Relaxed structures from a DFT study of As on Si's site next to Ga on Si's site in SiO2 (P3221)

They can include metastable forms and reference structures, such as a clean host or a free molecule. Learned potentials proposed many of the starting structures, and made any amorphous part.

A periodic cell (AsGaO96Si46, charge +1, net moment 1 μB), relaxed in HSE06:
144
Lattice="-12.4556 4.3147 0 -2.4911 -12.9442 0 7.4733 4.3147 10.9336" pbc="T T T"
Si -13.616 -6.387 0.011
Si -8.665 -6.368 0.028
Si -3.696 -6.38 0
Si -11.123 -2.03 0.009
Si -8.658 2.258 0.025
O -4.752 -10.412 0.674
O -12.2 -6.161 0.727
O -7.248 -6.097 0.741
O -2.269 -6.103 0.712
O -9.699 -1.806 0.722
O -4.704 -1.794 0.669
O -7.236 2.518 0.724
O -12.209 2.619 0.662
O -2.264 -11.157 1.093
O -9.721 -6.927 1.113
O -4.755 -6.841 1.115
O -7.185 -2.517 1.114
O -2.209 -2.496 1.121
O -4.745 1.8 1.123
O -12.205 -2.421 1.154
O -9.729 1.851 1.171
Si -3.687 -10.871 1.794
Si -11.132 -6.649 1.834
Si -6.171 -6.573 1.839
Si -1.199 -6.588 1.803
Si -8.616 -2.303 1.815
Si -3.652 -2.243 1.805
Si -11.169 2.148 1.782
Si -6.165 2.053 1.841
O 0.739 -3.623 2.363
O -11.674 -7.998 2.537
O -6.654 -7.937 2.542
O -1.647 -7.931 2.542
O -9.054 -3.714 2.457
O -4.12 -3.621 2.496
O -6.651 0.679 2.534
O -1.684 0.716 2.512
O -3.545 -9.707 2.901
O -10.955 -5.499 2.941
O -3.531 -1.097 2.94
O -5.995 -5.42 2.954
O -1.164 -5.418 2.995
O -8.501 -1.164 2.963
O 1.366 -1.132 3.002
O -6.03 3.202 2.965
Si -2.609 -8.633 3.644
Si -10.034 -4.342 3.581
Si -5.04 -4.317 3.625
As -0.193 -4.21 3.625
Si -7.581 -0.027 3.645
Si -2.636 0.053 3.629
Si -7.598 -8.618 3.659
Si -10.111 4.291 3.68
O -10.982 -3.178 4.124
O -1.226 -3.026 4.204
O -8.547 -7.505 4.336
O -3.531 -7.519 4.347
O -5.966 -3.2 4.328
O -3.59 1.156 4.303
O -8.531 1.068 4.351
O 1.408 1.077 4.38
O -4.087 -4.988 4.74
O -1.687 -9.342 4.756
O -9.137 -4.971 4.776
O -6.657 -0.705 4.788
O -1.71 -0.58 4.804
O -9.18 3.579 4.783
O -4.178 3.661 4.8
O 0.771 -4.715 4.859
Si -6.117 -2.063 5.447
Si -8.662 -6.352 5.461
Si -3.635 -6.358 5.463
Ga 1.207 -6.402 5.468
Si -1.226 -1.945 5.479
Si -8.673 2.218 5.475
Si 1.28 2.248 5.485
Si -3.696 2.277 5.465
O -2.191 -6.111 6.143
O 0.242 -1.831 6.102
O -7.229 -6.108 6.159
O -4.737 -1.774 6.208
O -9.506 -1.625 6.208
O -7.264 2.501 6.197
O -2.269 2.493 6.177
O 2.714 2.512 6.164
O -4.716 -6.787 6.58
O -7.192 -2.61 6.555
O 2.708 -2.591 6.577
O -2.251 -2.488 6.583
O -4.76 1.785 6.571
O 0.219 1.805 6.616
O -7.237 6.132 6.582
O 0.257 -6.876 6.864
Si -6.153 -6.559 7.271
Si -3.671 -2.253 7.322
Si 1.283 -2.294 7.265
Si -1.216 2.039 7.314
Si 3.784 2.046 7.274
Si -6.167 2.066 7.295
Si -1.228 -6.571 7.371
Si -8.509 -2.321 7.397
O 3.268 -7.952 7.963
O -1.82 -7.916 8.015
O 0.764 -3.655 7.953
O -4.141 -3.636 7.991
O -6.637 0.699 8.017
O -1.69 0.665 8.014
O 3.309 0.67 7.966
O -4.132 5.017 7.979
O -6.043 -5.4 8.392
O 1.42 -1.12 8.362
O -6.011 3.224 8.406
O 3.893 3.198 8.402
O 4.027 -5.475 8.482
O -1.181 -5.384 8.471
O -3.547 -1.12 8.456
O -1.119 3.174 8.456
Si 2.321 -8.637 9.102
Si -5.087 -4.321 9.106
Si -0.164 -4.311 9.109
Si 2.367 -0.022 9.077
Si -5.062 4.327 9.1
Si -7.523 0.014 9.163
Si -2.618 -0.002 9.155
Si -0.182 4.285 9.151
O 1.415 -7.521 9.808
O -6.025 -3.199 9.792
O -1.038 -3.154 9.797
O 3.939 -3.245 9.844
O -3.566 1.105 9.847
O 1.449 1.084 9.8
O -5.996 5.431 9.815
O -1.114 5.358 9.908
O -4.167 -5.024 10.227
O 0.791 -5.006 10.209
O 3.302 -0.726 10.189
O -4.123 3.643 10.221
O 0.826 3.605 10.209
O 5.78 3.636 10.198
O -6.582 -0.671 10.269
O -1.703 -0.677 10.298
Si 1.285 -6.361 10.925
Si 1.335 2.25 10.911
Si 6.294 2.289 10.904

A periodic cell (AsGaO96Si46), relaxed in HSE06:
144
Lattice="-12.4556 4.3147 0 -2.4911 -12.9442 0 7.4733 4.3147 10.9336" pbc="T T T"
Si -13.618 -6.379 0.009
Si -8.672 -6.388 0.02
Si -3.689 -6.382 0.001
Si -11.13 -2.032 0.001
Si -8.667 2.26 0.014
O -4.766 -10.422 0.697
O -12.2 -6.164 0.729
O -7.254 -6.111 0.731
O -2.274 -6.088 0.731
O -9.71 -1.797 0.715
O -4.736 -1.783 0.692
O -7.253 2.502 0.738
O -12.24 2.609 0.69
O -2.265 -11.152 1.096
O -9.726 -6.938 1.109
O -4.757 -6.835 1.115
O -7.214 -2.543 1.098
O -2.246 -2.503 1.112
O -12.215 -2.422 1.139
O -4.759 1.789 1.105
O -9.753 1.854 1.144
Si -3.686 -10.873 1.802
Si -11.136 -6.656 1.834
Si -6.174 -6.571 1.835
Si -1.198 -6.583 1.813
Si -8.635 -2.305 1.816
Si -3.675 -2.236 1.816
Si -6.168 2.042 1.844
Si -11.183 2.13 1.79
O -11.709 0.673 2.373
O -11.676 -8.014 2.526
O -6.644 -7.936 2.546
O -1.653 -7.933 2.537
O -9.098 -3.704 2.458
O -4.156 -3.598 2.526
O -1.666 0.714 2.536
O -6.637 0.676 2.561
O -3.547 -9.706 2.905
O -10.964 -5.519 2.945
O -6.015 -5.412 2.945
O -8.492 -1.153 2.94
O -3.529 -1.083 2.938
O -1.159 -5.417 2.999
O 1.372 -1.148 3.01
O -6.023 3.206 2.953
Si -2.604 -8.635 3.645
Si -10.091 -4.32 3.59
Si -5.077 -4.31 3.647
Si -2.628 0.049 3.643
Si -7.597 -8.614 3.657
As -0.164 -4.24 3.657
Si -7.573 -0.047 3.667
Si -10.102 4.276 3.679
O -11.079 -3.193 4.111
O -1.203 -3.037 4.209
O -8.541 -7.496 4.328
O -3.581 1.156 4.315
O -3.528 -7.528 4.354
O -6.013 -3.228 4.379
O -8.523 1.062 4.353
O 1.421 1.063 4.384
O -1.687 -9.358 4.749
O -4.108 -5.001 4.736
O -9.169 -4.965 4.764
O -6.643 -0.726 4.796
O -1.711 -0.597 4.816
O -9.16 3.571 4.775
O -4.185 3.657 4.801
O 0.792 -4.724 4.888
Si -8.674 -6.334 5.447
Si -3.647 -6.362 5.467
Ga 1.392 -6.407 5.52
Si -6.115 -2.074 5.504
Si -1.205 -1.962 5.483
Si -8.659 2.208 5.477
Si 1.288 2.24 5.483
Si -3.696 2.278 5.472
O -7.241 -6.09 6.149
O -4.65 -1.78 6.122
O 0.267 -1.821 6.095
O -9.435 -1.701 6.128
O -2.221 -6.101 6.161
O -7.244 2.493 6.188
O -2.265 2.499 6.178
O 2.713 2.505 6.173
O -4.741 -6.804 6.567
O 2.729 -2.565 6.594
O -2.204 -2.504 6.613
O -4.749 1.789 6.589
O 0.219 1.797 6.61
O -7.237 6.122 6.568
O -7.056 -2.554 6.72
O 0.244 -6.909 6.786
Si -1.2 -6.585 7.335
Si -6.171 -6.549 7.263
Si -8.542 -2.26 7.309
Si -3.653 -2.253 7.295
Si 1.298 -2.285 7.267
Si -1.211 2.041 7.311
Si -6.167 2.054 7.304
Si 3.797 2.059 7.279
O -1.811 -7.919 8.008
O -9.135 -3.622 7.961
O -4.149 -3.622 7.976
O 0.77 -3.63 7.968
O -6.631 0.695 8.028
O -1.685 0.669 8.015
O 3.327 0.685 7.981
O -4.162 5.028 7.971
O -6.036 -5.404 8.392
O -3.55 -1.113 8.428
O 1.425 -1.101 8.358
O -6.025 3.226 8.406
O -1.114 3.177 8.45
O 3.923 3.216 8.392
O 4.026 -5.49 8.511
O -1.146 -5.404 8.451
Si 2.367 -8.605 9.07
Si -5.088 -4.311 9.095
Si -0.153 -4.321 9.102
Si -2.621 -0.009 9.145
Si 2.377 -0.013 9.08
Si -5.077 4.33 9.097
Si -0.177 4.293 9.141
Si -7.535 -0.018 9.158
O 1.43 -7.519 9.799
O -6.016 -3.207 9.812
O -1.049 -3.182 9.799
O -3.562 1.098 9.845
O 1.455 1.093 9.8
O -6.006 5.426 9.827
O 3.959 -3.243 9.852
O -1.117 5.362 9.895
O -4.152 -5.02 10.206
O 0.797 -5.004 10.216
O 3.303 -0.725 10.194
O -4.125 3.638 10.203
O 0.81 3.606 10.216
O 5.78 3.638 10.2
O -6.567 -0.657 10.282
O -1.708 -0.699 10.281
Si 1.286 -6.369 10.916
Si 1.316 2.25 10.916
Si 6.272 2.29 10.91

A periodic cell (AsGaO96Si46, charge -2), relaxed in HSE06:
144
Lattice="-12.4556 4.3147 0 -2.4911 -12.9442 0 7.4733 4.3147 10.9336" pbc="T T T"
Si -6.05 -10.665 0.014
As -13.874 -6.742 0.046
Si -8.647 -6.403 0.034
Si -1.194 -2.063 0.018
O -12.205 -6.293 0.622
O -4.646 -10.408 0.745
O -2.291 -6.078 0.661
O -9.798 -1.851 0.719
O -4.808 -1.801 0.747
O -7.214 2.546 0.663
O -7.242 -6.076 0.754
O -12.249 2.53 0.756
O -9.702 -6.901 1.138
O -12.289 -2.591 1.087
O -7.295 -2.56 1.069
O -2.298 -2.467 1.121
O -4.705 1.831 1.081
O -9.716 1.889 1.063
O -4.742 -6.755 1.185
Si -11.183 -6.658 1.77
Si -1.261 -6.6 1.779
Si -8.695 -2.278 1.814
Si -3.715 -2.252 1.848
Si -11.127 2.064 1.814
Si -6.14 2.075 1.776
O -2.158 -10.771 1.891
Si -6.171 -6.544 1.866
Si -3.719 -10.721 2.059
O -1.804 -7.9 2.542
O -4.165 -3.633 2.545
O -11.543 0.641 2.453
O -6.636 0.712 2.489
O -11.605 -8.002 2.567
O -6.676 -7.908 2.553
O -9.165 -3.624 2.556
O -1.845 0.816 2.591
O -11.031 -5.474 2.871
O -1.047 -5.402 2.857
O -8.494 -1.095 2.892
O -6.022 3.214 2.913
O -6.055 -5.413 3.012
O 1.448 -1.15 2.985
O -3.578 -1.117 2.986
O -3.947 -9.523 3.149
Si -10.131 -4.378 3.609
Si -0.063 -4.343 3.555
Si -7.55 -0.004 3.618
Si -7.585 -8.645 3.658
Si -2.717 -8.606 3.669
Si -5.106 -4.299 3.678
Si -2.652 0.003 3.694
Si -10.061 4.277 3.678
O -0.932 -3.181 4.248
O -11.132 -3.316 4.295
O -6.059 -3.184 4.324
O -8.503 1.073 4.343
O -8.532 -7.582 4.413
O -3.469 -7.416 4.448
O 1.475 1.029 4.448
O -3.61 1.002 4.515
O -1.753 -9.386 4.716
O -9.188 -5.06 4.728
O 0.829 -5.076 4.678
O -6.603 -0.689 4.726
O -1.585 -0.681 4.694
O -4.14 3.582 4.736
O -4.177 -4.941 4.828
O -9.108 3.579 4.773
Si 1.269 -6.45 5.394
Si -1.087 -2.045 5.384
Si -8.689 -6.388 5.487
Si -6.172 -2.055 5.478
Si -8.605 2.225 5.475
Si -3.66 2.262 5.521
Si 1.286 2.251 5.469
Si -3.679 -6.292 5.553
O -9.738 -1.943 6.032
O 0.317 -1.79 6.135
O -7.169 2.5 6.131
O -7.273 -6.106 6.199
O -4.732 -1.875 6.175
O -2.207 2.527 6.171
O 2.701 2.582 6.184
O -2.281 -6.012 6.301
O -2.183 -2.525 6.439
O 0.199 -6.845 6.535
O -7.277 -2.529 6.533
O -4.78 -6.839 6.596
O 2.781 -2.533 6.6
O 0.255 1.8 6.63
O -7.277 6.134 6.608
O -4.673 1.921 6.704
Si -3.592 -2.369 7.21
Si -8.72 -2.343 7.238
Si -6.192 -6.553 7.317
Si -1.171 -6.558 7.327
Si 1.355 -2.255 7.288
Si -6.166 2.017 7.323
Si -1.175 2.062 7.318
Si 3.75 2.079 7.304
O -3.855 -3.873 7.75
O -9.193 -3.782 7.846
O -6.568 0.62 7.912
O -1.657 -7.941 8.003
O 0.825 -3.614 7.968
O -1.662 0.706 8.031
O 3.273 0.696 7.976
O -4.206 5.039 8.036
O -3.397 -1.226 8.333
O 3.676 -5.588 8.385
O -5.983 -5.381 8.388
O 1.442 -1.097 8.412
O -6.121 3.233 8.408
O -1.055 3.231 8.428
O -0.943 -5.468 8.486
O 3.862 3.19 8.47
Si -4.949 -4.229 8.911
Si 2.393 -8.655 9.079
Si -0.021 -4.321 9.141
Si -2.593 -0.078 9.101
Si 2.346 0.035 9.123
Si -5.134 4.276 9.119
Si -0.125 4.347 9.122
O -5.642 -2.849 9.196
Ga -7.665 -0.091 9.173
O 3.728 -3.037 9.733
O 1.39 1.182 9.748
O 1.537 -7.515 9.829
O -3.562 0.989 9.821
O -1.056 5.482 9.779
O -0.974 -3.242 9.857
O -6.033 5.359 9.901
O 0.946 -4.981 10.242
O -4.142 -4.921 10.164
O -1.654 -0.736 10.238
O -4.174 3.521 10.175
O 5.842 3.585 10.171
O 3.224 -0.554 10.332
O 0.779 3.67 10.278
O -6.777 -0.792 10.562
Si 3.73 -1.997 10.91
Si -3.732 2.16 10.915
Si 1.261 2.273 10.928
Si -1.176 6.667 10.877

A periodic cell (AsGaO96Si46, charge +1, net moment 1 μB), relaxed in DD-r2SCAN (41.7% exact exchange):
144
Lattice="-12.2604 4.2471 0 -2.4521 -12.7414 0 7.3562 4.2471 10.7833" pbc="T T T"
Si -13.394 -6.258 0.005
Si -8.512 -6.241 0.018
Si -8.515 2.254 0.014
O -4.632 -10.243 0.628
O -4.593 -1.763 0.619
O -11.975 2.582 0.609
O -11.959 -6.068 0.666
O -7.081 -5.996 0.682
O -2.189 -5.989 0.663
O -9.505 -1.77 0.673
O -7.082 2.481 0.673
O -2.181 -10.981 1.115
O -9.517 -6.812 1.128
O -4.63 -6.738 1.135
O -7.032 -2.488 1.132
O -2.133 -2.452 1.138
O -4.627 1.781 1.146
O -11.974 -2.386 1.156
O -9.537 1.814 1.175
Si -10.982 2.096 1.748
Si -3.616 -10.72 1.769
Si -10.944 -6.569 1.798
Si -6.059 -6.49 1.808
Si -1.166 -6.498 1.769
Si -8.473 -2.29 1.787
Si -3.587 -2.225 1.775
Si -6.061 2.006 1.813
O 0.7 -3.587 2.3
O -8.946 -3.693 2.386
O -4.075 -3.601 2.425
O -1.679 0.664 2.438
O -11.506 -7.917 2.457
O -6.576 -7.85 2.463
O -1.648 -7.837 2.464
O -6.567 0.633 2.464
O -3.514 -9.593 2.9
O -10.817 -5.454 2.93
O -5.923 -5.373 2.946
O -3.509 -1.11 2.927
O -1.152 -5.362 2.973
O -8.39 -1.185 2.955
O 1.323 -1.147 2.98
O -5.972 3.124 2.956
Si -9.918 -4.275 3.525
Si -7.509 -8.477 3.603
Si -2.592 -8.492 3.591
Si -4.986 -4.247 3.573
As -0.209 -4.142 3.566
Si -7.487 -0.027 3.592
Si -2.622 0.052 3.574
Si -9.976 4.226 3.619
O -10.855 -3.101 4.025
O -1.216 -2.959 4.13
O -8.435 -7.339 4.239
O -5.9 -3.112 4.232
O -3.554 1.177 4.21
O -3.498 -7.358 4.252
O -8.427 1.086 4.251
O 1.364 1.104 4.27
O -1.675 -9.147 4.721
O -4.039 -4.864 4.708
O -9.029 -4.845 4.739
O -9.06 3.563 4.747
O 0.75 -4.618 4.793
O -6.578 -0.657 4.757
O -1.706 -0.543 4.759
O -4.137 3.645 4.759
Ga 1.183 -6.286 5.378
Si -8.516 -6.22 5.381
Si -3.565 -6.232 5.39
Si -6.007 -2.009 5.373
Si -1.193 -1.898 5.402
Si -8.528 2.204 5.395
Si 1.276 2.238 5.4
Si -3.623 2.269 5.384
O -7.073 -5.99 6.032
O -2.112 -6.015 6.031
O 0.279 -1.789 5.984
O -2.185 2.468 6.049
O 2.72 2.473 6.036
O -4.605 -1.738 6.072
O -9.322 -1.595 6.092
O -7.105 2.461 6.069
O -4.602 -6.676 6.524
O -7.022 -2.567 6.508
O 2.706 -2.551 6.517
O -2.168 -2.456 6.527
O -4.636 1.762 6.515
O 0.262 1.777 6.549
O -7.075 6.04 6.527
O 0.297 -6.758 6.795
Si -6.051 -6.469 7.166
Si 1.271 -2.275 7.162
Si -3.6 -2.236 7.215
Si -6.057 2.011 7.191
Si -1.181 1.991 7.203
Si 3.739 1.996 7.171
Si -1.192 -6.492 7.27
Si -8.35 -2.305 7.309
O 3.198 -7.856 7.821
O -4.106 -3.612 7.84
O 0.728 -3.633 7.806
O 3.239 0.625 7.822
O -4.102 4.905 7.82
O -1.794 -7.841 7.864
O -6.547 0.644 7.866
O -1.682 0.618 7.857
O -5.978 -5.351 8.313
O 1.374 -1.135 8.28
O -5.946 3.135 8.325
O 3.804 3.12 8.314
O 3.934 -5.412 8.396
O -1.185 -5.34 8.389
O -3.514 -1.136 8.368
O -1.122 3.09 8.367
Si 2.254 -8.493 8.974
Si -5.041 -4.244 8.978
Si -0.188 -4.24 8.981
Si -7.432 0.02 9.033
Si -2.597 0.002 9.019
Si 2.299 -0.012 8.95
Si -0.205 4.225 9.019
Si -5.013 4.264 8.967
O 1.362 -7.359 9.641
O -5.968 -3.099 9.61
O -1.051 -3.064 9.619
O 1.392 1.12 9.616
O -5.935 5.386 9.639
O 3.857 -3.137 9.66
O -3.527 1.131 9.666
O -1.124 5.335 9.709
O -4.131 -4.887 10.126
O 0.759 -4.879 10.104
O 3.215 -0.659 10.094
O -4.076 3.634 10.105
O 0.775 3.598 10.118
O 5.663 3.624 10.09
O -6.507 -0.61 10.168
O -1.69 -0.622 10.179
Si 6.203 2.279 10.749
Si 1.276 -6.232 10.776
Si 3.729 -2 10.78
Si 1.317 2.241 10.759
Si -3.58 2.276 10.781

A periodic cell (AsGaO96Si46), relaxed in DD-r2SCAN (41.7% exact exchange):
144
Lattice="-12.2604 4.2471 0 -2.4521 -12.7414 0 7.3562 4.2471 10.7833" pbc="T T T"
Si -8.519 -6.258 0.015
Si -13.392 -6.249 0.008
Si -8.519 2.251 0.008
O -4.617 -1.753 0.64
O -11.997 2.567 0.636
O -4.641 -10.246 0.651
O -11.957 -6.06 0.672
O -7.086 -6.007 0.674
O -2.192 -5.982 0.68
O -9.512 -1.763 0.664
O -7.092 2.466 0.684
O -2.179 -10.97 1.123
O -9.52 -6.811 1.136
O -4.631 -6.732 1.135
O -7.055 -2.506 1.119
O -2.163 -2.457 1.132
O -11.981 -2.389 1.146
O -4.634 1.768 1.132
O -9.552 1.814 1.16
Si -3.613 -10.719 1.779
Si -10.948 -6.563 1.806
Si -6.061 -6.487 1.805
Si -1.163 -6.496 1.782
Si -8.49 -2.288 1.788
Si -3.605 -2.218 1.787
Si -6.061 1.993 1.817
Si -10.99 2.079 1.76
O 0.71 -3.604 2.319
O -8.985 -3.679 2.389
O -11.508 -7.918 2.454
O -6.567 -7.849 2.467
O -1.65 -7.84 2.465
O -4.108 -3.579 2.452
O -6.556 0.63 2.489
O -1.662 0.665 2.46
O -3.516 -9.591 2.909
O -10.833 -5.455 2.938
O -5.94 -5.365 2.939
O -8.384 -1.17 2.932
O -3.505 -1.097 2.928
O -5.962 3.126 2.947
O -1.147 -5.361 2.978
O 1.332 -1.155 2.986
Si -9.967 -4.245 3.539
Si -7.506 -8.475 3.602
Si -2.588 -8.491 3.596
Si -5.02 -4.239 3.595
As -0.181 -4.171 3.603
Si -7.481 -0.044 3.616
Si -2.613 0.049 3.588
Si -9.967 4.218 3.621
O -10.928 -3.099 4.028
O -1.196 -2.97 4.136
O -8.429 -7.335 4.234
O -3.543 1.176 4.224
O -3.497 -7.362 4.257
O -5.946 -3.134 4.278
O -8.418 1.084 4.256
O 1.374 1.094 4.279
O -1.677 -9.159 4.723
O -4.061 -4.873 4.71
O -9.054 -4.845 4.726
O -9.04 3.56 4.741
O 0.766 -4.621 4.83
O -6.556 -0.668 4.763
O -1.702 -0.558 4.77
O -4.137 3.642 4.76
Ga 1.386 -6.272 5.441
Si -8.525 -6.205 5.37
Si -3.575 -6.234 5.394
Si -6.011 -2.017 5.425
Si -1.176 -1.914 5.406
Si -8.516 2.199 5.398
Si 1.284 2.234 5.404
Si -3.622 2.27 5.393
O -7.081 -5.977 6.024
O -2.137 -6.003 6.043
O 0.297 -1.782 5.983
O -9.245 -1.665 6.019
O -4.541 -1.75 6.007
O 2.722 2.468 6.046
O -7.088 2.457 6.064
O -2.181 2.474 6.053
O -4.622 -6.691 6.516
O -2.134 -2.467 6.548
O 2.723 -2.521 6.535
O -4.626 1.769 6.531
O 0.264 1.77 6.549
O -7.073 6.031 6.516
O 0.289 -6.792 6.726
O -6.908 -2.515 6.651
Si -6.065 -6.46 7.161
Si -1.163 -6.504 7.234
Si 1.283 -2.266 7.167
Si -8.395 -2.24 7.209
Si -3.588 -2.239 7.192
Si -6.057 2.002 7.2
Si -1.176 1.992 7.204
Si 3.753 2.01 7.178
O -9.011 -3.596 7.816
O -4.106 -3.604 7.832
O 0.732 -3.608 7.825
O 3.256 0.639 7.837
O -4.125 4.915 7.816
O -1.79 -7.841 7.853
O -6.544 0.642 7.875
O -1.679 0.621 7.858
O -5.971 -5.353 8.315
O -3.519 -1.13 8.343
O 1.377 -1.116 8.279
O -5.956 3.138 8.326
O 3.838 3.134 8.311
O -1.152 -5.359 8.371
O 3.941 -5.437 8.427
O -1.116 3.092 8.365
Si 2.304 -8.462 8.944
Si -0.18 -4.251 8.978
Si -5.039 -4.236 8.972
Si -7.442 -0.011 9.027
Si -2.602 -0.005 9.01
Si 2.31 -0.005 8.954
Si -0.198 4.232 9.009
Si -5.026 4.268 8.966
O 1.382 -7.357 9.633
O -5.952 -3.108 9.638
O -1.066 -3.094 9.63
O 1.401 1.126 9.619
O -5.944 5.384 9.649
O 3.873 -3.14 9.667
O -3.525 1.126 9.663
O -1.124 5.334 9.703
O -4.117 -4.89 10.11
O 0.761 -4.879 10.113
O 3.22 -0.661 10.098
O -4.079 3.631 10.092
O 0.768 3.599 10.119
O 5.669 3.63 10.095
O -6.491 -0.598 10.177
O -1.696 -0.642 10.164
Si 1.28 -6.24 10.77
Si 3.738 -2.005 10.781
Si 1.303 2.242 10.764
Si -3.586 2.274 10.775
Si 6.187 2.282 10.755

A periodic cell (AsGaO96Si46, charge -2), relaxed in DD-r2SCAN (41.7% exact exchange):
144
Lattice="-12.2604 4.2471 0 -2.4521 -12.7414 0 7.3562 4.2471 10.7833" pbc="T T T"
Si -5.937 -10.482 0.012
As -13.648 -6.632 0.04
Si -8.506 -6.279 0.036
Si -1.156 -2.016 0.003
O -11.995 -6.201 0.58
O -2.204 -5.975 0.608
O -7.047 2.531 0.626
O -4.526 -10.254 0.708
O -7.088 -5.98 0.712
O -9.591 -1.821 0.661
O -4.677 -1.758 0.697
O -11.997 2.462 0.689
O -12.047 -2.546 1.11
O -7.124 -2.521 1.09
O -2.206 -2.437 1.134
O -4.583 1.797 1.102
O -9.5 1.864 1.101
O -9.525 -6.784 1.155
O -4.619 -6.649 1.186
Si -11.011 -6.568 1.747
Si -6.054 -6.463 1.833
Si -1.227 -6.504 1.753
Si -8.541 -2.267 1.782
Si -3.631 -2.23 1.816
Si -10.931 2.009 1.788
Si -6.025 2.027 1.755
O -2.076 -10.577 1.878
Si -3.629 -10.574 2.023
O -11.362 0.592 2.396
O -6.555 0.665 2.413
O -11.456 -7.912 2.5
O -6.578 -7.826 2.477
O -1.804 -7.79 2.482
O -9.044 -3.613 2.472
O -4.113 -3.603 2.473
O -1.767 0.75 2.519
O -1.055 -5.333 2.848
O -10.9 -5.416 2.867
O -8.384 -1.119 2.886
O -5.936 3.124 2.918
O -5.97 -5.364 2.996
O 1.39 -1.162 2.971
O -3.522 -1.122 2.967
O -3.899 -9.414 3.123
Si -0.085 -4.26 3.509
Si -7.483 -8.497 3.609
Si -2.704 -8.462 3.619
Si -10.006 -4.299 3.554
Si -5.043 -4.226 3.62
Si -7.455 -0.004 3.563
Si -2.614 0.017 3.634
Si -9.938 4.21 3.631
O -0.939 -3.065 4.134
O -10.981 -3.202 4.189
O -5.985 -3.096 4.221
O -8.395 1.09 4.246
O -8.422 -7.403 4.297
O -3.467 -7.265 4.35
O 1.417 1.042 4.37
O -3.563 1.071 4.366
O -1.744 -9.191 4.686
O -9.08 -4.927 4.7
O 0.776 -4.94 4.671
O -6.512 -0.637 4.688
O -1.602 -0.618 4.701
O -8.986 3.559 4.739
O -4.095 3.601 4.731
O -4.124 -4.815 4.789
Si 1.261 -6.317 5.322
Si -1.058 -1.987 5.312
Si -8.54 -6.253 5.405
Si -6.061 -2.003 5.397
Si -8.456 2.208 5.396
Si 1.281 2.247 5.399
Si -3.584 2.263 5.434
Si -3.606 -6.163 5.475
O -9.539 -1.9 5.908
O 0.359 -1.76 6.017
O -7.008 2.458 6.004
O -7.112 -5.995 6.071
O -4.612 -1.852 6.051
O -2.127 2.491 6.054
O 2.713 2.552 6.057
O -2.184 -5.919 6.158
O -2.096 -2.517 6.386
O 0.255 -6.747 6.491
O -7.124 -2.499 6.466
O 2.784 -2.496 6.542
O -7.111 6.033 6.549
O -4.652 -6.708 6.555
O 0.304 1.8 6.589
O -4.553 1.862 6.622
Si -3.515 -2.358 7.108
Si -8.573 -2.329 7.129
Si -6.084 -6.456 7.216
Si -1.135 -6.476 7.224
Si 1.348 -2.241 7.189
Si -6.048 1.949 7.203
Si -1.142 2.023 7.223
Si 3.71 2.028 7.197
O -3.819 -3.845 7.633
O -9.072 -3.759 7.7
O -6.486 0.559 7.749
O 0.796 -3.594 7.829
O 3.202 0.649 7.822
O -1.657 -7.85 7.856
O -1.639 0.665 7.891
O -4.155 4.929 7.882
O -3.347 -1.241 8.239
O 3.597 -5.545 8.294
O -5.925 -5.313 8.312
O 1.394 -1.112 8.326
O -6.026 3.128 8.308
O -0.953 -5.415 8.402
O 3.785 3.103 8.383
O -1.078 3.162 8.352
Si -4.9 -4.158 8.799
Si 2.336 -8.519 8.95
Si -0.045 -4.253 9.017
Ga -7.56 -0.099 9.035
Si -2.571 -0.071 8.972
Si 2.291 0.034 8.989
Si -5.075 4.207 8.981
Si -0.148 4.286 8.999
O -5.575 -2.775 9.051
O 3.666 -2.97 9.571
O -3.534 1.015 9.642
O 1.359 1.195 9.586
O -1.051 5.443 9.623
O 1.488 -7.364 9.656
O -0.987 -3.154 9.689
O -5.976 5.311 9.703
O 0.913 -4.866 10.136
O -4.1 -4.8 10.062
O -1.652 -0.679 10.136
O -4.129 3.514 10.071
O 5.736 3.57 10.061
O 3.171 -0.517 10.2
O 0.752 3.647 10.161
O -6.675 -0.771 10.419
Si 3.694 -1.949 10.749
Si -1.135 6.595 10.738
Si -3.659 2.151 10.76
Si 1.264 2.261 10.774
